Calculated properties

[DFT-HSE06] ThCd2 [#191]: computed E_g = 0.00 eV
[DFT-r2SCAN] BaCaZnAs2 [Cmc21], (010) surface, 8.5 Å film: computed E_g = 0.60 eV
[DFT-r2SCAN] BeHgZn2S4 [R3m]: computed E_g = 1.40 eV
[DFT-r2SCAN] yttrium orthoaluminate, (010)-oriented film, ≈11-Å-thick layer with the outermost O substituted by S, indices in the ordered crystal's lattice basis: computed E_g = 2.31 eV